| crystal | symmetry | system | method | remark | result | expt. |
|---|---|---|---|---|---|---|
| NpOSe | P4/nmm | As_Se center, 1 of 8 replaced | LDA+U | doubtful | density of states within about 0.4 eV of the Fermi level 0.474 states/eV per atom; spin polarisation near the Fermi level 31.65 % | - |
| ordered Sn₀.₇₅Ge₀.₂₅O₂ | Cm | V_Sn× center (site 1 of 3), supercell size: 36 atoms | r2SCAN+D3(BJ) | - | net spin moment of the cell 4 μB; largest spin moment on one atom 0.843 μB | - |
| CuY₃O | Cmcm | V_Cu× center, supercell size: 30 atoms | GGA-PBEsol | - | density of states within about 0.4 eV of the Fermi level 0.812 states/eV per atom | - |
| Pd₇MgSb₂As₂ | C2/m | V_Pd× center (12-fold site), supercell size: 48 atoms | HSE06 hybrid DFT | - | density of states within about 0.4 eV of the Fermi level 0.373 states/eV per atom | - |
| ordered PbS₀.₇₅Se₀.₂₅ | Cmmm | Oᵢ× center, supercell size: 32 atoms | DSH | - | calculated widest gap near the Fermi level 0.582 eV; calculated gap between filled and empty levels 0.582 eV | - |
| GaInAuCa | C2/m | - | r2SCAN meta-GGA | - | density of states within about 0.2 eV of the Fermi level 0.289 states/eV per atom | - |
| Pd2Au2Bi | P4/mbm | (100) surface, 3.6 Å film | HSE06 hybrid DFT | - | work function 4.8 eV | - |
| 15R-silicon carbide | - | Li_Si center (site 3 of 5), 1 of 35 replaced | HSE06 hybrid DFT | - | calculated widest gap near the Fermi level 1.304 eV; calculated gap between filled and empty levels 1.010 eV; net spin moment of the cell 3 μB; largest spin moment on one atom 0.381 μB | undoped SiC (15R, R3m): band gap = 3.02 eV (0 K, indirect) |